First-principles data

Sr_Hf–Si_Hf in o-HfO2 in Pca2_1 (charge -2, C1 symmetry, local vibrational mode: the 2nd highest of 3) was studied in PBEsol at r2SCAN's lattice (remark: its lab check passed, but had no case like this), where its harmonic frequency ω equals 802 cm-1.
The band of the O-H stretch of weakly hydrogen-bonded OH bonded to Si (2 modes per cell) at the reacting site before the step O-HfCl3* + HCOOH → O-HfCl2(O2CH)* + HCl (earlier: HfCl4 binds at O-H and loses Cl as HCl) on OH-terminated α-cristobalite SiO2(101) with 4.9 single Si-OH groups per nm² (1.6 nm² cell) was studied in rev-vdW-DF2 (remark: such values missed their lab check in r2SCAN+rVV10), where its harmonic vibrational frequency (intensity-weighted average) equals 3644 cm-1.